tetragonal Nb2InB2 [P4/mbm, #127] by r2SCAN -> formation energy -0.2 eV/atom
thiospinel MgTi2S4 by PBE -> formation energy -1.4 eV/atom